Mn₂SnSeS₂ (#12) / HISS (remark: not the ground state) / total magnetic moment per atom: 1.16 Bohr magnetons per atom
Ag₂Sc₃ (#139) / r2SCAN / ΔEf: -0.15 eV per atom
A15 CoV₃, -3% uniaxial strain along [001] / TASK / DOS near EF (about ±0.2 eV): 0.609 states/eV per atom
BiYBa₂O₂Te₃ (#8), on the lattice of Ba2ScBiO2Te3 / r2SCAN / mean distance to the closest neighbouring atom: 2.529 Å / mean radius of the first coordination shell around the yttrium site: 2.035 Å
Pd₇VGe₂ (#139) / MACE-MPA-0 (machine-learned potential) / G_VRH: 51.17 GPa / Young's modulus (Voigt–Reuss–Hill average): 136.8 GPa / elastic stiffness coefficient c11: 195.5 GPa / elastic stiffness coefficient c12: 118.6 GPa / elastic stiffness coefficient c13: 114.7 GPa / elastic stiffness coefficient c33: 171.3 GPa
NiPtCo₅Fe₇ (#99), at 5 GPa / PBEsol / DOS near EF (about ±0.4 eV): 0.954 states/eV per atom / spin polarisation near the Fermi level: -59.41 % / largest on-site spin moment: 2.732 μB
HgCsN₃O₆ (#146), -4.5% biaxial strain in the (0001) plane / PET-OMat-S (machine-learned potential) / elastic strain energy: 7.769 meV/atom / average in-plane stress (σxx + σyy)/2 (tensile > 0): -1.734 GPa
Mo₂PbSrO₈ (#82), +1.6% uniaxial strain along [001] / LDA / calculated band-gap energy: 3.25 eV